Simulation summary

crystal, symmetry, method, result
Ba₂LaAuO₆, Fm3̄m, DFT (r2SCAN), ⟨q_Bader⟩(Ba) 1.60 e; ⟨q_Bader⟩(La) 2.07 e; ⟨q_Bader⟩(Au) 1.72 e; ⟨q_Bader⟩(O) -1.16 e
Hf₄FeNi, I422, DFT (r2SCAN), ⟨q_Bader⟩(Hf) 0.89 e; ⟨q_Bader⟩(Fe) -1.73 e; ⟨q_Bader⟩(Ni) -1.83 e